Crystal & Symmetry & Case & Theory & Result \\
\hline
Cd$_{2}$PI & R3m & -1.5% biaxial strain in the (0001) plane & PBE+D3(BJ) & lattice constant a 4.304 Å; lattice constant c 22.79 Å; density 5.215 g/cm³; mean distance to the nearest neighbour 2.592 Å; shortest distance from Cd to its first shell of neighbours 2.450 Å; longest distance from Cd to its first shell of neighbours 2.490 Å \\
Pt3NiAl4 & R3 & -2.4% biaxial strain in the (0001) plane & GGA-PBEsol & lattice constant a 6.643 Å; lattice constant c 8.519 Å; density 11.51 g/cm³; mean distance to the nearest neighbour 2.489 Å; shortest distance from Pt to its first shell of neighbours 2.480 Å; longest distance from Pt to its first shell of neighbours 3.009 Å \\